Computed values

With r²SCAN, we obtain for a neutral Ti-site vacancy (site 1 of 2) in hexagonal Ti4GaC2S (space group P-6m2) (32-atom cell) a density of electronic states g(E) within roughly 0.4 eV on either side of the Fermi level of 0.360 states/eV per atom. With SG4, we obtain for Y2PdIn8 (space group P4/mmm) a density of electronic states g(E) within roughly 0.4 eV on either side of the Fermi level of 0.376 states/eV per atom. Calculations on tetragonal Cu2NiZnTe4 (space group I-42m) with r²SCAN yield a lattice parameter along the a axis of 5.870 Å and a lattice parameter c of 11.73 Å. With HSE, we obtain for a sheet of ZrS3 a calculated widest DOS gap near the Fermi level E_F of 2.055 eV and a calculated ε(lowest unoccupied) − ε(highest occupied) of 2.055 eV. With HSE, we obtain for monoclinic PtCuAl4 (100) (space group C2/m) (13.4 Å film) a density of electronic states g(E) within roughly 0.2 eV on either side of the Fermi level of 0.332 states/eV per atom. In experiments on YVO4 (I41/amd), the band gap is 3.8 eV. Calculations on scheelite-type YVO4 with AM05 yield a calculated widest DOS gap near the Fermi level E_F of 2.956 eV and a calculated ε(lowest unoccupied) − ε(highest occupied) of 2.956 eV. Calculations on Zn replacing In in monoclinic Rb2NaInI4 (space group P2/m) (1 in 4) with HSE yield a lattice parameter along the a axis of 8.687 Å, a b of 4.979 Å, a lattice parameter c of 8.672 Å, a doped-site bond distance d_avg, averaged over the 6 nearest neighbours of 3.291 Å and a volumetric strain based on volume per atom of -2.177 %. With GGA-PBEsol, we obtain for Ag replacing Pd (5-fold site) in tetragonal La2Pd3InSi4 (space group P-4m2) (1 in 12) a substitutional energy of 1.73 eV. With r²SCAN, we obtain for a neutral Cs vacancy in CsSnSb (space group C2/m) (36-atom cell, from the pure elements) a defect formation energy of 1.71 eV. Calculations on tetragonal Cr2As (001) (space group P4/nmm) (18.7 Å film) with DFT-LDA (remark: doubtful: it includes the strain energy of another functional's geometry) yield a γ_surf of 1.30 J/m². Calculations on hexagonal Zr2NiZn3 (10-10) (space group P63/mmc) (8.8 Å film) with HISS (remark: doubtful) yield a work function φ of 3.57 eV. With HSE, we obtain for rhombohedral LaIrNi2 (space group R3m) a calculated band-gap energy of 0.00 eV. With r²SCAN, we obtain for a neutral Fe vacancy in CaFe2Al3 (space group Cmcm) (24-atom cell, from the pure elements) a defect formation energy of 1.52 eV. Calculations on the (11-20) surface of Sc2GeTe (space group R3m) (9.9 Å film) with r²SCAN yield a work function φ of 3.96 eV. With WC, we obtain for orthorhombic CuPSe (space group Pnma) a calculated band-gap energy of 0.00 eV. Calculations on a two-dimensional crystal of tetragonal Cu2MoSe4 (space group P-42m) (1 layer) with LAK yield an E_vac − E_VBM of 5.39 eV. With r2SCAN+D3(BJ), we obtain for Ag replacing Ga in beta-GaTe (1 in 16) a lattice parameter along the a axis of 4.108 Å, a lattice parameter c of 16.63 Å, a doped-site bond distance d_avg, averaged over the 4 nearest neighbours of 2.635 Å and a volumetric strain based on volume per atom of -0.301 %. Calculations on monoclinic CuAg3Hf2P4 (space group Cm) with GGA-PBEsol yield a formation energy per atom of -0.46 eV/atom. With r²SCAN, we obtain for a neutral Pd-site vacancy (next to 2 Fe and 10 Pd) in cubic FePd7 (space group Fm-3m) (32-atom cell) a mean outward NN displacement Δr around the defect of -0.054 Å and a largest atomic shift in the host crystal of 0.067 Å. With DFT-LDA, we obtain for a neutral Ag-on-Sc antisite defect in cubic Cs2ScAgF6 (space group Fm-3m) (40-atom cell) a calculated widest DOS gap near the Fermi level E_F of 2.607 eV and a calculated ε(lowest unoccupied) − ε(highest occupied) of 0.000 eV. Calculations on N replacing S (site 3 of 5) in triclinic ordered Zr0.6Ti0.4S2 (space group P-1) (1 in 20) with DFT-LDA (remark: doubtful: it includes the strain energy of another functional's geometry) yield a substitutional energy of 0.72 eV. With HSE, we obtain for Ir substituting for Co in TaRuCoAl (space group F-43m) (1 in 8) a density of electronic states g(E) within roughly 0.4 eV on either side of the Fermi level of 0.227 states/eV per atom, a spin polarization ratio near the Fermi energy of 98.80 %, a net spin magnetisation per cell of 8 μB and a max. atomic spin moment m_s of 1.718 μB. With GGA-PBEsol, we obtain for TaMn (space group Pm-3m) a density of electronic states g(E) within roughly 0.2 eV on either side of the Fermi level of 0.270 states/eV per atom and an average Fermi velocity of 6.491 10⁵ m/s. Calculations on a neutral O-site vacancy (site 3 of 5) in orthorhombic BaUSi2O8 (space group Cmcm) (24-atom cell) with r²SCAN yield a net spin magnetisation per cell of 2 μB. With rev-vdW-DF2, we obtain for a neutral Ta interstitial in HfTaS2Te2 (space group P3m1) (24-atom cell) a density of electronic states g(E) within roughly 0.4 eV on either side of the Fermi level of 0.394 states/eV per atom. Calculations on Cl replacing Te (site 3 of 6) in trigonal MgCd2Te3 (space group P3m1) (1 in 18) with HSE yield a calculated widest DOS gap near the Fermi level E_F of 1.419 eV and a calculated ε(lowest unoccupied) − ε(highest occupied) of 0.000 eV. With PET-OMat-S (machine-learned potential), we obtain for Se replacing Te (4-fold site) in tetragonal V4AgTe8 (space group I-4m2) (1 in 16) a substitutional energy of -0.25 eV. With r2SCAN+rVV10, we obtain for tetragonal Cd2OTe (110) (space group I-42d) (8.2 Å film) a conduction band minimum below the vacuum level of 4.51 eV. Calculations on a neutral Ca-site vacancy (next to 12 Al, 3 Ca and 1 Y) in trigonal Ca3YAl8 (space group P3m1) (36-atom cell) with HSE yield a density of electronic states g(E) within roughly 0.4 eV on either side of the Fermi level of 0.427 states/eV per atom. Calculations on Pt6Ni5P (space group Immm) with HSE12s yield a calculated band-gap energy of 0.00 eV. With r2SCAN-L, we obtain for a neutral Ir vacancy (site 2 of 3) in Y2Ir4GeSi3 (space group P-4m2) (30-atom cell, from the pure elements) (remark: doubtful: it includes the strain energy of another functional's geometry) a defect formation energy of 2.27 eV. Calculations on the (11-20) surface of LaFe2Si (space group R3m) (3.9 Å film) with r²SCAN (remark: doubtful: it includes the strain energy of another functional's geometry) yield a γ_surf of 1.54 J/m².